SSeSr6Te4 (space group C2/m) was studied in LDA (remark: doubtful: it includes the strain energy of another functional's geometry), where its energy of mixing from Sr6S5Se and Sr6Te5Se in the C2/m structure equals 22.72 meV/atom.